DFT results

formula & symmetry & theory & remark & mixing energy relative to GaP and GaSb in the F-43m structure [meV atom⁻¹] \\
\hline
Ga2SbP & P-4m2 & DFT (PBE) & - & 67.16 \\
Ga4Sb3P & P-43m & MACE-MPA-0 (machine-learned potential) & - & 28.06 \\
ordered GaSb0.25P0.75 & P-43m & DFT (r2SCAN) & doubtful: it includes the strain energy of another functional's geometry & 67.81 \\